First-principles data

N₂H₄·H₂O (P3₁21) | r²SCAN+rVV10 | calculated band gap 5.09 eV
RhCoHfMg (P4mm) | r²SCAN | ΔEf -0.51 eV/atom